We ran ensemble Monte Carlo (on r2SCAN's valleys corrected by HSE06) on ordered InAs<sub>0.125</sub>P<sub>0.875</sub> (Pm, monoclinic) (bands: hse06, direction: fastest, kelvin: 300, field: 100, length: 50) and found that its electron v<sub>avg</sub> from x = 0 to 50 nm under an applied field of 100 kV/cm is 5.34 10⁷ cm/s and its Monte Carlo electron mobility along the field is 5100 cm²/Vs.